DFT results

When the (10-10) surface of Fe6Co5Ni in P-3m1 (3.4 Å film) is calculated with PBEsol, the mean nearest-neighbour (NN) spacing is 2.254 Å, the slab thickness between the outermost nuclei is 2.225 Å and the smallest interatomic separation is 2.170 Å.

We ran PBEsol on the (110) facet of Cs2NaCrF6 in Fm-3m (6.1 Å film) and found that its surface energy γ is 0.4 J/m^2.

We ran r2SCAN on Nb5Ge2Sb in I4/mcm and found that its density of electronic states g(E) within roughly 0.4 eV on either side of the Fermi level is 0.535 states/eV per atom.

When the (110) facet of Fe7Co in Fmmm (5.9 Å film) is calculated with r2SCAN, the computed bandgap energy is 0.0 eV.

We ran PET-MAD-S 1.6 (machine-learned potential) on a substitutional fluorine impurity at the carbon site (F_C) in Ta3Al2C in P4_132 (1 in 4) and found that its substitution energy E_sub is 0.0 eV.

When a neutral cadmium interstitial (Cd_i) in Cd2GeSe4 in I-4 (35-atom cell, from the pure elements) is calculated with PBEsol, the ΔEf is 1.4 eV.

When a neutral germanium vacancy (V_Ge) in GaGe2Sb in I-42d (32-atom cell) is calculated with HSE06, the density of electronic states g(E) within roughly 0.4 eV on either side of the Fermi level is 0.030 states/eV per atom.

When Ba2Ir2SO3 in Pm is calculated with PBEsol, the density of electronic states g(E) within roughly 0.4 eV on either side of the Fermi level is 0.350 states/eV per atom and the max. Γ phonon freq. (computed cell) is 575.6 cm-1.